First-principles data

When AuCuGa<sub>2</sub>O<sub>4</sub> in P-6m2, no. 187 (at 16 GPa) is calculated with HSE06+BSE, the binding energy of the lowest Q = 0 exciton is 0.209 eV and the real part of the complex refractive index at 589 nm with excitonic effects is 3.022. We ran HSE06+BSE on Ag3SiF7 in Cm (+4.5% biaxial strain in the (100) plane) and found that its binding energy of the lowest Q = 0 exciton is 1.524 eV and its E<sub>opt</sub> (first bright exciton) is 2.158 eV. When CBrN in Pmmn, no. 59 is calculated with HSE06+BSE, the binding energy of the lowest Q = 0 exciton is 2.455 eV, the E<sub>opt</sub> (first bright exciton) is 4.082 eV and the real part of the complex refractive index at 589 nm with excitonic effects is 1.756. When ilmenite-type ZnTiO3 in R-3 (+2.25% uniaxial strain along [0001]) is calculated with HSE06+BSE, the binding energy of the lowest Q = 0 exciton is 0.414 eV, the E<sub>opt</sub> (first bright exciton) is 4.380 eV and the real part of the complex refractive index at 589 nm with excitonic effects is 2.396. When alpha-PbO2-type CaCl<sub>2</sub> is calculated with HSE06+BSE, the binding energy of the lowest Q = 0 exciton is 1.228 eV, the E<sub>opt</sub> (first bright exciton) is 5.995 eV and the real part of the complex refractive index at 589 nm with excitonic effects is 1.835. Experiment gives CaCl2 (Pnnm) a refractive index of 1.52 (at 589 nm, 298 K). We ran G0W0+BSE on MgZn<sub>2</sub>C<sub>3</sub>N<sub>6</sub> in C2/m, no. 12 and found that its binding energy of the lowest Q = 0 exciton is 0.742 eV and its real part of the complex refractive index at 589 nm with excitonic effects is 2.039. We ran HSE06+BSE on RbHCl<sub>2</sub> in I4/mcm, no. 140 and found that its binding energy of the lowest Q = 0 exciton is 0.993 eV, its E<sub>opt</sub> (first bright exciton) is 5.752 eV and its real part of the complex refractive index at 589 nm with excitonic effects is 1.757. When KAuO<sub>2</sub> in Cmcm, no. 63 is calculated with HSE06+BSE, the binding energy of the lowest Q = 0 exciton is 2.281 eV.